Calculated properties

We ran SOGGA11 on Mn substituting for Ti in TiIrSi [P31m] (1 in 9) and found that its density of states within about 0.4 eV of the Fermi level is 0.669 states/eV per atom, its spin polarisation near the Fermi level is -3.23 %, its net spin moment of the cell is 2.843 μB and its largest spin moment on one atom is 3.168 μB.
We ran HSE03 on neutral interstitial Ba (Ba_i) in BaAlGe [P6_3/mmc] (48-atom cell) and found that its density of states within about 0.4 eV of the Fermi level is 0.370 states/eV per atom.